Simulation summary

DFT (r2SCAN) predicts that LiK<sub>2</sub>Rb<sub>3</sub>P<sub>2</sub> (R-3m, No. 166) has an elastic stiffness constant C<sub>33</sub> of 40.49 GPa, an elastic stiffness constant C<sub>44</sub> of 4.27 GPa, a Voigt-Reuss-Hill Poisson ratio ν<sub>VRH</sub> of 0.291, a longitudinal wave velocity of the polycrystalline aggregate of 3.246 km s⁻¹, a shear sound speed (polycrystalline) of 1.761 km s⁻¹ and a Θ<sub>D</sub> (elastic) of 184.0 K.
DFT (r2SCAN) gives Hf<sub>5</sub>Se<sub>4</sub> (I4/m, No. 87) an elastic stiffness constant C<sub>33</sub> of 172.4 GPa, an elastic stiffness constant C<sub>44</sub> of 69.50 GPa, a Voigt-Reuss-Hill Poisson ratio ν<sub>VRH</sub> of 0.272, a longitudinal wave velocity of the polycrystalline aggregate of 3.926 km s⁻¹, a shear sound speed (polycrystalline) of 2.196 km s⁻¹ and a Θ<sub>D</sub> (elastic) of 263.0 K.
DFT-PBEsol gives Lu<sub>4</sub>SbSe<sub>3</sub> (I4/mmm, No. 139) an elastic stiffness constant C<sub>33</sub> of 219.8 GPa, an elastic stiffness constant C<sub>44</sub> of 16.81 GPa, a Voigt-Reuss-Hill Poisson ratio ν<sub>VRH</sub> of 0.309, a longitudinal wave velocity of the polycrystalline aggregate of 3.744 km s⁻¹, a shear sound speed (polycrystalline) of 1.967 km s⁻¹ and a Θ<sub>D</sub> (elastic) of 230.7 K.
rVV10 predicts that Ti2SiSbTe2 (No. 115) (lattice parameters set to Ti2SiAsTe2 values) has an elastic stiffness constant C<sub>33</sub> of 59.63 GPa, an elastic stiffness constant C<sub>44</sub> of 19.14 GPa and a Voigt-Reuss-Hill Poisson ratio ν<sub>VRH</sub> of 0.271.